Calculated properties

| Formula | Space group | System | Functional | Remark | Result |
|---|---|---|---|---|---|
| La3TiAl2O9 | P4/mmm | - | SCAN | doubtful: it includes the strain energy of another functional's geometry | heat of formation -3.65 eV/atom |
| Co4HfZrSi4 | C2/m | +1% (100) biaxial strain | PET-OMAD-S (machine-learned potential) | - | strain energy 2.692 meV atom⁻¹; mean in-plane stress (negative in compression) 3.216 GPa |
| AlTaO4 | C2/m | shear strain of +1.5% between the [010] and [001] directions | DFT (PBE) | - | nearest-neighbor distance averaged over all atoms 1.884 Å; minimum first-shell distance around Al 1.840 Å; maximum first-shell bond length around aluminum 2.006 Å |
| ordered Si0.5Ge0.5 | R-3m | -0.5% (11-20) biaxial strain | GFN1-xTB (tight binding) | - | strain energy 0.552 meV atom⁻¹; mean in-plane stress (negative in compression) -0.756 GPa |
| SrCd2Sb2 | P-3m1 | +2.25% (10-10) biaxial strain | DFT (PBE) | - | computed E_g 0.00 eV |
| Li2MnN2 | P-3m1 | +1.5% axial strain in the [1-100] direction | PET-OMat-S (machine-learned potential) | - | cell volume per atom 8.5 Å³ per atom |
| VMoGeSi3 | Amm2 | - | PET-MAD-S 1.6 (machine-learned potential) | without LO-TO splitting | top zone-centre optical mode 378 cm-1 |
| CuAsCl4 | C2/m | - | PET-OMAD-S+D3(BJ) (machine-learned potential) | - | cell volume per atom 20.8 Å³ per atom |
| ordered CuI0.25Cl0.75 | P-43m | -2% (111) biaxial strain | optB88-vdW | - | m_e* 0.21 m_0 |
| Hf6ZrTaN8 | Fmm2 | +2% (100) biaxial strain | DFT (PBEsol) | - | near-Fermi-level density of states (DOS, window half-width ≈ 0.4 eV) 0.288 states/eV per atom; strain energy 16.86 meV atom⁻¹; mean in-plane stress (negative in compression) 11.75 GPa |
| ZrTaC2 | R-3m | +1.2% uniaxial strain along [0001] | PW91 | - | near-Fermi-level density of states (DOS, window half-width ≈ 0.2 eV) 0.285 states/eV per atom; ⟨v_F⟩ 7.238 10⁵ m/s |
| ordered Sn0.5Ge0.1Si0.4 | Imm2 | - | DFT-LDA | doubtful: the gap is so narrow that the bands may be inverted | hole conductivity effective mass (directional harmonic mean) 0.064 m_0 |
| B2NP | P-6m2 | - | GFN1-xTB (tight binding) | doubtful: it relaxed to a cell whose proportions differ from the given one's by over 8%; without LO-TO splitting | top zone-centre optical mode 1357 cm-1 |
| GaAlNP | P3m1 | +3% axial strain in the [0001] direction | DFT (PBEsol) | - | a 3.437 Å; c-axis length 5.982 Å; mass per unit volume 3.844 g cm⁻³; nearest-neighbor distance averaged over all atoms 2.075 Å; minimum first-shell distance around Al 2.043 Å; maximum first-shell bond length around aluminum 2.043 Å |
| YScAuGa | P-43m | - | PET-OMAD-S (machine-learned potential) | - | cell volume per atom 20.4 Å³ per atom |
| CdSeO4 | Cmcm | +1.5% axial strain in the [100] direction | r2SCAN meta-GGA | - | cell volume per atom 14.3 Å³ per atom |